Computed values

| crystal | space group | functional | net magnetic moment μ [Bohr magnetons per atom] |
|---|---|---|---|
| B2 CaCd | Pm-3m | r2SCAN+rVV10 | 0.00 |
| TaNi5Zn2 | I4/mmm | DFT (PBEsol) | 0.00 |
| ThGeS | I4/mmm | r2SCAN+rVV10 | 0.00 |
| Y2CTe | P63/mmc | HSE06 hybrid DFT | 0.00 |